First-principles data

At the r²SCAN+rVV10 level, amorphous C43H26B23Si8 at 2.093 g/cm³ (remark: a learned potential made the glass) shows a phonon heat capacity Cv(100 K) in the harmonic approximation of 0.189 kJ/(kg K), a phonon heat capacity Cv(150 K) in the harmonic approximation of 0.376 kJ/(kg K), a phonon heat capacity Cv(200 K) in the harmonic approximation of 0.578 kJ/(kg K), a phonon heat capacity Cv(250 K) in the harmonic approximation of 0.779 kJ/(kg K), a phonon heat capacity Cv(300 K) in the harmonic approximation of 0.967 kJ/(kg K) and a phonon heat capacity Cv(400 K) in the harmonic approximation of 1.28 kJ/(kg K). At the DFT (r2SCAN) level, amorphous silicon titanium oxynitride (Si0.94Ti0.06O1.607N0.262) (remark: a learned potential made the glass) shows a theoretical band gap Eg including band-tail states of 2.913 eV.